Calculations on Se substituting for Br in AcHBrI (R3m) (1 in 7) with MS-B86bl yield a calculated largest gap near E_F of 3.559 eV and a calculated occupied-unoccupied gap of 0.421 eV.